Calculated properties

Within DFT-r2SCAN, Be₃Ti (R-3m, rhombohedral) is found to have a magnetization M of 0.23 Bohr magnetons per atom.

MgMn₃SrTe₅ (C222₁, orthorhombic) was studied in DFT-r2SCAN, where its magnetization M equals 0.00 Bohr magnetons per atom.